First-principles data

Task: estimate the r²SCAN result for one I atom captured by the Ti monovacancy in titanium monosilicide in Pnma (remark: not checked against measurements; the lowest interstitial has a host atom off its site, which may take a high barrier to reach; in the undisturbed crystal it would dissolve less, bind to vacancies much more strongly and perhaps move faster; the small cell strains the interstitial, raising its energy).
Answer: log₁₀ cv for 50% I trapping at 100 °C (cv in vacancies per host atom) -72.6, log₁₀ cv for 50% I trapping at 400 °C (cv in vacancies per host atom) -40.2 and log₁₀ cv for 50% I trapping at 800 °C (cv in vacancies per host atom) -25.1